Computed values

the reaction CH3CH2OH* → CH3CH2O* + H* on Mo(110) precovered with 10.7 F per nm² (1.12 nm² cell) was studied in harmonic transition-state theory on r²SCAN+rVV10//rev-vdW-DF2 (remark: the same calculation in rev-vdW-DF2 missed its lab check on clean surfaces' barriers; the layer has a lower arrangement that the search missed; the barrier may be too high, as the path starts above the reactants' lowest state; any barrier to entering the layer is left out), where its log10 of the reactive sticking coefficient at 300 °C, neglecting site blocking by the layer equals 0.0.
RuCpEt(CO)2 adsorbed on α-cristobalite SiO2(101) with 2.4 OSiMe3 and 2.4 OH per nm² (coverage 0.61 per nm², intact) was studied in r²SCAN+rVV10 (remark: one of several forms of this termination), where its surface preparation energy (distortion to the adsorption geometry) equals 0.13 eV, its E_def(adsorbate) equals 0.02 eV, its interaction energy of the deformed adsorbate and surface equals -0.71 eV and its nonlocal dispersion contribution to the adsorption energy equals -0.44 eV.
The reaction F* + MoOCl4 → MoOFCl4* (bound by one of its O in the place of that F) on Al2O3 (amorphous, 7.2 surface F per nm²) (1.11 nm² cell) was studied in ωB97M-V//r²SCAN+rVV10 (remark: r2SCAN+rVV10 missed its lab check on barriers; one patch of a glass that a learned potential made; the slab has a lower form), where its E_TS − E(separated reactants) equals 0.06 eV.
Within r²SCAN-D4//ωB97X-D3(BJ), the vapor-phase elimination of atomic F from TiF2 to give TiF (remark: not checked against measurements) is found to have a BDE at 0 K of 6.44 eV.
gaseous IrO2H (name: hydridodioxoiridium) was studied in B2GP-PLYP-D3(BJ)//ωB97X-D3(BJ) (remark: not checked against measurements), where its vertical IE equals 10.77 eV, its adiabatic ionisation potential (AIP) equals 10.90 eV, its vertical first electron affinity equals 1.14 eV, its EA_adiab equals 1.66 eV and its VDE of the anion equals 1.78 eV.
the vapor-phase elimination of atomic F from C6F6 to give C6F5 (parent molecule: hexafluorobenzene) was studied in r²SCAN-D4//ωB97X-D3(BJ) (remark: not checked against measurements), where its BDE at 0 K equals 5.10 eV.
Within HSE06 on r²SCAN+rVV10 geometries, h-BN-like AlN with 50% Y substitution on the cation sublattice, layers constrained to be planar (stress-free, one quasi-random Al24Y24N48 cell) (remark: not checked against measurements) is found to have a valence band edge relative to the wurtzite VBM, with levels aligned at the anions of 0.77 eV and a CBM relative to wurtzite CBM (aligned at the anions) of -0.36 eV.
Within r²SCAN, an O atom (bonded to 1 In, 1 Ga and 1 Zn; to 1 In, 1 Ga and 2 Zn without the defect; 3.39 Å from the defect) at interstitial H (charge +1; as a hydroxyl; nearest metals Zn at 2.4 Å, In at 2.6 Å, In at 2.6 Å, Ga at 2.9 Å and Ga at 3.0 Å) in a-InGaZnO (In:Ga:Zn = 1:2:1) (remark: such values missed their lab check; a learned potential made the glass) is found to have a NQCC C_Q for ¹⁷O of 5.25 MHz and a η (EFG) of 0.05.
Within r²SCAN+rVV10//rev-vdW-DF2, HCOOH* dissociation to HCOO* + H* on Cl/Rh(111) with 6.0 Cl atoms/nm² (1.01 nm² cell) (remark: the same calculation in rev-vdW-DF2 missed its lab check on clean surfaces' barriers; the slab's lower magnetic state isn't used) is found to have an activation energy from the adsorbed reactant of 0.59 eV, a reverse activation energy relative to the separately adsorbed products of 0.87 eV and an E_TS(covered) − E_TS(clean), both relative to the gas phase of 0.20 eV.
F/TaSi2(10-12) adlayer system with atomic F on the Si termination (1.53 nm² cell) was studied in rev-vdW-DF2 (remark: the surface itself rearranges), where its surface work function at 9.8 adsorbates/nm² equals 6.11 eV, its average QTAIM (Bader) charge per adsorbate at 9.8 nm⁻² equals -0.85 e, its surface work function at 11.8 adsorbates/nm² equals 6.13 eV and its average QTAIM (Bader) charge per adsorbate at 11.8 nm⁻² equals -0.84 e.
Within r²SCAN, an O atom (bonded to 3 In and 1 Zn; 2.93 Å from the defect) at an O vacancy holding one H (charge -1; as H on metal; the missing O was bonded to 2 In and 2 Zn; nearest metals In at 1.3 Å, In at 1.7 Å, In at 2.8 Å, Zn at 3.8 Å and Ga at 3.8 Å) in amorphous In-Ga-Zn oxide (In:Ga:Zn = 3:1:2) (remark: not checked against measurements; a learned potential made the glass; metals trap two of the electrons, and in HSE06 such forms are almost never as stable as charge +1; without the cell's charged background, about 0.2 eV higher per unit of positive charge; with the core hole its sign may differ) is found to have an initial-state O 1s core-level shift (CLS) from the mean O binding energy in the defect-free film of -0.37 eV and an O 1s binding energy shift in the initial-state approximation, relative to the same atom without the defect of -0.28 eV.
Within detailed balance with unit sticking on rev-vdW-DF2, SiCl3OCH3 adspecies on the Si termination of NbSi2(10-12) (remark: this method missed its lab check on binding energies) is found to have a desorption rate constant at 200 °C, log10(k/s⁻¹) of 12.2, a desorption rate constant at 300 °C, log10(k/s⁻¹) of 12.9 and a desorption rate constant at 400 °C, log10(k/s⁻¹) of 13.4.